We ran r²SCAN on ordered Hf₀.₅Zr₀.₅B₂ [Pmmm, #47] and found that its ε_2^inter(3 eV) is 14 and its ε_2^inter(5 eV) is 8.0.
When Cu3Au-type ScPt₃ is calculated with r²SCAN, the ε_2^inter(3 eV) is 31 and the ε_2^inter(5 eV) is 8.7.
We ran r2SCAN+rVV10 on Ba₂GaSbAs [P2₁/m, #11] and found that its ε_2^inter(0.5 eV) is 3.9, its ε_2^inter(0.75 eV) is 3.0, its ε_2^inter(1 eV) is 7.4, its ε_2^inter(1.25 eV) is 7.3, its ε_2^inter(1.5 eV) is 7.2 and its ε_2^inter(2 eV) is 6.2.
When Ca₂LaSi₆ [P6/mmm, #191] is calculated with r²SCAN, the ε_2^inter(0.5 eV) is 95, the ε_2^inter(0.75 eV) is 60, the ε_2^inter(1 eV) is 46, the ε_2^inter(1.25 eV) is 31, the ε_2^inter(1.5 eV) is 16 and the ε_2^inter(2 eV) is 6.5.